DFT results

Formula, System, Theory, Result
the gas-phase ligand exchange RhCl3 + In(CH3)3 → Rh(CH3)Cl2 + In(CH3)2Cl, -, ωB97X-D3(BJ), "d(Rh–C) of the new bond in the first product 2.01 Å; Rh-C Mayer BO (bond formed, product 1) 1.04; Hirshfeld partial charge on the Rh atom of the first product 0.47 e; interatomic distance R(In-Cl) of the newly created bond in the second product 2.36 Å; Mayer bond order (MBO) of the newly formed In–Cl bond in the second product 0.92; partial atomic charge of indium in the second product (Hirshfeld method) 0.62 e"
the transition state of the gas-phase protolysis Rh(cod)Cp + HBr → Rh(cod)Br + CpH, "singlet path; cod: 1,5-cyclooctadiene", ωB97X-D3(BJ), r(Rh–C) for the bond being broken 2.22 Å; Mayer bond order for the Rh-C bond being cleaved 1.87; r(H–Br) for the bond being broken 1.97 Å; Mayer bond order for the H-Br bond being cleaved 0.37; length of the developing rhodium–bromine bond 3.75 Å; MBO of the forming Rh–Br bond 0.10
transition state of the gas-phase ligand exchange Rh(MeCp)(chd) + AlCl3 → Rh(chd)Cl + Al(MeCp)Cl2, "singlet path, step 1 of 2; chd: 1,3-cyclohexadiene", ωB97X-D3(BJ), rhodium–carbon distance for the bond that the reaction cleaves 2.18 Å; Rh-C Mayer bond order (bond broken by the reaction) 1.21; aluminum–chlorine distance for the bond that the reaction cleaves 2.16 Å; Al-Cl Mayer bond order (bond broken by the reaction) 0.91; Rh-Cl bond distance (bond that forms during the reaction) 2.81 Å; Mayer bond order for the rhodium–chlorine bond established in the course of the reaction 0.23